DFT results

We ran DFT (r2SCAN) on B11 ZrAg (P4/nmm, tetragonal) and found that its principal EFG component Vzz at the Zr site is -1.51 ×10²¹ V/m², its EFG asymmetry parameter η at the Zr site is 0.00, its Zr quadrupolar coupling constant CQ (absolute value) is 6.44 MHz, its highest ν_NQR(Zr) is 1.93 MHz, its principal EFG component Vzz at the Ag site is -3.20 ×10²¹ V/m² and its EFG asymmetry parameter η at the Ag site is 0.00. We ran DFT (r2SCAN) on Ca1 Ga2 Rh3 (P6/mmm, hexagonal) and found that its 3d-projected local density of states at the Fermi level per eV per calcium atom is 0.16, its 4d-projected local density of states at the Fermi level per eV per rhodium atom is 0.64, its 4s-projected local density of states at the Fermi level per eV per gallium atom is 0.052 and its 4p-projected local density of states at the Fermi level per eV per gallium atom is 0.30. When Ga2SnTe4 (Cccm) is calculated with r2SCAN+rVV10, the Ga 4s orbital occupancy per atom is 1.2, the occupied Ga 4s band center relative to the valence band maximum is -6.59 eV, the Ga 4p orbital occupancy per atom is 1.9, the Sn 5s orbital occupancy per atom is 1.9, the occupied Sn 5s band center relative to the valence band maximum is -5.89 eV and the Sn 5p orbital occupancy per atom is 1.8. When wurtzite-derived Mg2PN3 is calculated with DFT (r2SCAN), the shear elastic modulus is 94.3 GPa, the elastic modulus is 237 GPa, the Poisson ratio is 0.26, the mass density is 3.12 g/cc, the inverse volume compressibility is 159 GPa and the universal anisotropy index A^U is 0.45. We ran DFT (r2SCAN) on Cu1 F6 V1 (P-1, triclinic) and found that its principal EFG component Vzz at the Cu site is -20.1 ×10²¹ V/m², its EFG asymmetry parameter η at the Cu site is 0.12, its Cu quadrupolar coupling constant CQ (absolute value) is 107 MHz, its highest ν_NQR(Cu) is 53.5 MHz, its principal EFG component Vzz at the V site is 4.43 ×10²¹ V/m² and its EFG asymmetry parameter η at the V site is 0.35. When MnNiIrGa (I-4m2) is calculated with DFT (r2SCAN), the shear elastic modulus is 81.3 GPa, the elastic modulus is 215 GPa, the Poisson ratio is 0.32, the mass density is 12 g/cc, the inverse volume compressibility is 199 GPa and the universal anisotropy index A^U is 1.2. When C3H3N3O2 (P2_1/c, monoclinic) is calculated with r2SCAN+rVV10, the effective mass of electrons is 3.30 m0. When C22H20CdN6O10 (P-1, triclinic) is calculated with r2SCAN+rVV10, the Cd 4d orbital occupancy per atom is 10, the occupied Cd 4d band center relative to the valence band maximum is -6.61 eV, the C 2p orbital occupancy per atom is 2.6, the occupied C 2p band center relative to the valence band maximum is -5.38 eV, the O 2p orbital occupancy per atom is 4.8 and the occupied O 2p band center relative to the valence band maximum is -3.86 eV.